Simulation summary

Calculations on TiTa<sub>7</sub> in No. 139 with r2SCAN yield a largest atomic moment of 0.63 μB, a magnetisation of 0.00 T, a size of the spin polarisation at Fermi level of 0.0 % and a lead of parallel spins over the best other order of -3 meV per magnetic atom. With r2SCAN, we obtain for LaYFe<sub>4</sub>B<sub>4</sub> in No. 123 a largest atomic moment of 1.53 μB, a magnetisation of 0.00 T, a size of the spin polarisation at Fermi level of 0.0 % and a lead of parallel spins over the best other order of -7 meV per magnetic atom.